First-principles data

We ran r²SCAN+rVV10//rev-vdW-DF2 on the TaBr₅* → TaBr₄* + Br* step on Si-terminated TaSi₂(101̄2) at a N(CH₃)₂ precoverage of 3.9 nm⁻² (surface cell area 1.53 nm²) (remark: the same calculation in rev-vdW-DF2 missed its lab check on clean surfaces' barriers; the surface itself rearranges) and found that its E_TS − E(gas-phase reactant) is -0.38 eV. When the reaction SiCl4* → SiCl3* + Cl* on Si-terminated CoSi2(111) precovered with 1.3 iPr-amd per nm² (1.49 nm² cell, iPr-amd: N,N'-diisopropylacetamidinate) is calculated with RPBE//rev-vdW-DF2 (remark: the saddle is mainly another motion than the bond's breaking), the E_TS − E(gas-phase reactant) is 2.46 eV. When the reaction Mo(CH2CHCH2)Cp(CO)2* → Mo(cyclo[CCHCHCHCH])(CH2CHCH2)(CO)2* + H* on Mo(321) precovered with 1.8 CH2CHCH2 per nm² (surface cell area 1.67 nm²) is calculated with RPBE//rev-vdW-DF2 (remark: the layer rearranges into a higher form than its reference, and a lower one may exist; the search may have missed a lower arrangement of the layer), the E_TS − E(gas-phase reactant) is -0.22 eV and the coverage-induced shift of the transition-state energy from its clean-surface value, both relative to the gas phase is 1.15 eV. When SiH₃Cl* → SiH₃* + Cl* on Br-precovered, Si-terminated tetragonal MoSi₂(112) (6.5 Br/nm²) (surface cell area 1.24 nm²) is calculated with r²SCAN+rVV10//rev-vdW-DF2 (remark: the same calculation in rev-vdW-DF2 missed its lab check on clean surfaces' barriers; the layer has a lower arrangement that the search missed; the barrier may be too high, as the path starts above the reactants' lowest state; the surface itself rearranges; the layer rearranges into a higher form than its reference, and a lower one may exist), the E_TS − E(gas-phase reactant) is 1.83 eV and the coverage-induced shift of the transition-state energy from its clean-surface value, both relative to the gas phase is 1.77 eV. When the reaction RuCp2* → Ru(Cp)* + (Cp)* on Ru(0001) precovered with 5.0 O per nm² (surface cell area 1.59 nm²) is calculated with r²SCAN+rVV10//rev-vdW-DF2 (remark: the same calculation in rev-vdW-DF2 missed its lab check on clean surfaces' barriers; DFT didn't follow the whole path), the E_TS − E(gas-phase reactant) is 0.15 eV. When the surface step Si₃H₈* → SiH₃SiH₂SiH₂* + H* on the Ni termination of δ-Ni₂Si(100) (cell axes b < a < c) covered beforehand with 2.9 PF₃ per nm² (surface cell area 1.05 nm²) is calculated with optB88-vdW//rev-vdW-DF2 (remark: the same calculation in rev-vdW-DF2 missed its lab check on clean surfaces' barriers; the layer rearranges into a higher form than its reference, and a lower one may exist), the E_TS − E(gas-phase reactant) is -2.84 eV and the coverage-induced shift of the transition-state energy from its clean-surface value, both relative to the gas phase is 0.34 eV. When the reaction chd* → cyclo[CH2CHCHCHCHCH]* + H* on Rh(111) precovered with 1.9 (EtCp) per nm² (1.57 nm² cell, chd: 1,3-cyclohexadiene) is calculated with r²SCAN+rVV10//rev-vdW-DF2 (remark: the same calculation in rev-vdW-DF2 missed its lab check on clean surfaces' barriers; any barrier to entering the layer is left out; the slab's lower magnetic state isn't used), the E_TS − E(gas-phase reactant) is -2.06 eV. When the reaction Ir(acac)3* → Ir(CH₃C(O)CC(CH₃)O)(acac)2* + H* on Ir(211) precovered with 5.5 H per nm² (1.82 nm² cell, acac: acetylacetonate) is calculated with r²SCAN+rVV10//rev-vdW-DF2 (remark: the same calculation in rev-vdW-DF2 missed its lab check on clean surfaces' barriers; any barrier to entering the layer is left out), the E_TS − E(gas-phase reactant) is -1.70 eV.